HSE06 on r²SCAN+rVV10 geometries run on a free-standing (010) film of 2 cation layers cut from monoclinic (P21/c) Hf0.5Zr0.5O2, Hf and Zr in alternate planes, bare (remark: not checked against measurements; it may have no barrier to the lower form; only metastable; the k-mesh can miss a band edge) finished: ionization energy of the surface with the higher vacuum level = 8.28 eV, ionization energy (IE) on the side with the lower vacuum energy = 8.04 eV, χ (face with higher E_vac) = 3.59 eV, electron affinity relative to the lower of the film's two vacuum levels = 3.36 eV, computed E_g (counting any surface states) = 4.69 eV
HSE06 on r²SCAN+rVV10 geometries run on a free-standing (001) film of 4 cation layers cut from polar orthorhombic (Pca21) ZrO2, polar axis c, with 1 × (OH⁻ added on the positive face and H⁺ added on the negative face) per 27 Å² cell (remark: this method missed its lab check; sensitive to the arrangement of H; the k-mesh can miss a band edge) finished: ionisation energy I from bulk E_v at the surface with positive bound charge = 7.61 eV, ionization energy from the bulk VBM at the negative polar surface = 7.67 eV